| Crystal | Symmetry | Method | Real relative permittivity (n² − k²) at 633 nm | Imaginary part of the dielectric function at 633 nm |
|---|---|---|---|---|
| B4NiY | No. 65 | DFT-r2SCAN | 4.8 | 12 |
| As3LaRh4 | No. 123 | DFT-r2SCAN | -4.0 | 17 |
| Ga5LaSc4 | No. 123 | DFT-r2SCAN | -1.1 | 24 |
| AgMgZnZr | No. 216 | DFT-r2SCAN | -2.0 | 16 |